CaAuAs, (112̄0) slab, about 11 Å thick, orientation given in the ordered crystal's axes, with phosphorus in place of the outermost arsenic / rev-vdW-DF2 / work function: 4.09 eV
Hf2Ti3Ge4 [P21/c], (010) surface, 3.4 Å film / r²SCAN+SOC / work function: 3.49 eV
ZrCo₂Ni₄ [I4/mmm], (101) surface plane, film thickness 7.3 Å / r2SCAN meta-GGA / work function: 4.77 eV
V₃Ru [Fm3̄m], (110) surface plane, film thickness 4.2 Å / r²SCAN+SOC / work function: 4.58 eV
CaRu₂CP [Cmcm], (100) surface plane, film thickness 7.5 Å / r2SCAN meta-GGA / work function: 3.94 eV
calcium ruthenium trioxide (CaRuO₃), (001) slab, roughly 8 Å in thickness, outermost O sites occupied by Se / optPBE-vdW / work function: 4.79 eV
VRuAg2 [P4/nmm], (101) surface, 8.6 Å film / SCAN+rVV10 / work function: 4.45 eV
Fe₆CoPt₂Ni [P4mm], (110) surface plane, film thickness 5.8 Å / HSE06 hybrid DFT / work function: 4.65 eV
TiPdSi [Pnma], (001) surface plane, film thickness 11.0 Å / DFT (PBEsol) / work function: 4.01 eV
Fe₂PtPdNi₂ [P4/mmm], (101) surface plane, film thickness 7.7 Å / DFT (PBEsol) / work function: 4.70 eV
CsCl-type CaPd, (110) surface plane, film thickness 7.4 Å / DFT (PBEsol) / work function: 3.28 eV
ScIn₂N₃ [P3̄m1], (101̄0) surface plane, film thickness 11.3 Å / DFT-LDA / work function: 5.34 eV
Ce₂Ru₂Al, (010) slab, roughly 10 Å in thickness, outermost Ce sites occupied by La / r2SCAN meta-GGA / work function: 2.41 eV
IrSbAs [P2₁/c], (110) surface plane, film thickness 8.5 Å / HSEsol / work function: 4.80 eV
LaAu₃Al₃, (100) slab, approximately 9 Å thick, indexed in the unit cell of the ordered structure / HSE06 hybrid DFT / work function: 4.08 eV
Ir₃Co₄ [R3̄m], (112̄0) surface plane, film thickness 5.2 Å / r2SCAN meta-GGA / work function: 4.77 eV
WCo₃, (100) slab, thickness ≈ 8 Å, indexed as {0001} in the underlying hexagonal cell / HISS (remark: doubtful) / work function: 4.99 eV
Mg₅LaY₂ [I4/mmm], (100) surface plane, film thickness 7.9 Å / HISS / work function: 3.54 eV
Au₂In [I4/mcm], (101) surface plane, film thickness 13.6 Å / DFT-LDA / work function: 4.76 eV
MgYSn₂ [I4/mmm], (100) surface plane, film thickness 4.5 Å / r2SCAN meta-GGA / work function: 3.21 eV
Hf₃Zr₃GaSb₂ [P6̄2m], (101̄0) surface plane, film thickness 6.5 Å / HSE06 hybrid DFT / work function: 3.82 eV
CuC₂NH₂Br, Te_Br defect in a sheet, dopant: Te, 16.7% / DFT (PBEsol) (remark: doubtful) / work function: 4.25 eV
HfIr2In [I4/mmm], (100) surface, 8.6 Å film / rev-vdW-DF2 / work function: 4.50 eV
palladium monotelluride (PdTe) [R3m], (112̄0) surface plane, film thickness 11.0 Å / DFT (PBEsol) / work function: 4.90 eV